Calculations on a Co atom (bonded to 2 C, and to 4 Co of the surface) of intact adsorbed CoCp2 on uncovered (0001) face of cobalt (at a coverage of 1.19/nm²) with r2SCAN ΔSCF on r2SCAN+rVV10 geometries (remark: its lab check passed, but had no case like this; partly dissociated, with a bond stretched by over 18%; its calibration, in a metal, may not carry over; at best metastable, as a reacted form is lower; about the mean of a spin-split line; less sure for a transition metal in a compound) yield a core-level Co 2p3/2 binding energy (from the Fermi level, calibrated to one measured line) of 777.95 eV.

Calculations on a surface Co atom (bonded to 6 Si, and to Cl and W of the adsorbate; 0.5 Å below the adsorbate-free surface's top heavy atom) beside reacted WOCl4 (split into Cl2OW (on Co and Si), Cl (on Si) and Cl (on Co and Si)) on adsorbate-free (111) surface of CoSi2 with Si/Co/Si as its top three atomic layers (at a coverage of 0.91/nm²) with RPBE ΔSCF on r2SCAN+rVV10 geometries (remark: its lab check passed, but had no case like this; its calibration, in a metal, may not carry over; other products may be lower) yield a core-level Co 2p3/2 binding energy (from the Fermi level, calibrated to one measured line) of 778.28 eV.